[PBEsol on r²SCAN+rVV10 geometries] freestanding (100)-oriented film of rocksalt ZnO (Fm-3m, 8 cation layers thick), 2×2 cell, with 2 H2O taken up on each face per 36 Å² cell (remark: not checked against measurements): energy relative to the bulk wurtzite (P63mc) phase and free H2O at 0 K = 244.1 meV per cation, energy of the crystal that it was cut from relative to the bulk wurtzite (P63mc) phase = 226.5 meV per cation